{"formula": "trigonal PbBi2MgTi2O9", "sg": "P3c1, no. 158", "xc": "r2SCAN with the gap of HSE06, with independent particles", "highest principal refractive index at 450 nm": 2.61}
{"formula": "orthorhombic AlSi4C4N", "sg": "Cmc2_1, no. 36", "xc": "r2SCAN with the gap of HSE06, with independent particles", "highest principal refractive index at 450 nm": 2.57}